Task: estimate the PET-OMat-S (machine-learned potential) result for tetragonal Mn2Co5Pt (P4mm, #99).
Answer: B_0 163 GPa

Task: estimate the SevenNet-l3i5 (machine-learned potential) result for orthorhombic Ti3Ga4 (Immm, #71).
Answer: B_0 126 GPa